Computed values

formula  case  functional  remark  ¹⁷O quadrupole coupling constant (C_Q) [MHz]
amorphous InGaZnO4 of low density (5.24 g/cm³)  O atom (bonded to 2 In and 2 Zn; 3.78 Å from the defect) at interstitial H (charge +1; as a hydroxyl; nearest metals Ga at 2.4 Å, Zn at 2.4 Å, In at 3.1 Å, Ga at 3.3 Å and Ga at 3.3 Å)  HSE06 on r2SCAN geometries  such values missed their lab check; a learned potential made the glass  2.57